First-principles data

Q: What does PBEsol give for Sc2Se2Te (space group Immm)?
A: The formation enthalpy is -1.54 eV/atom.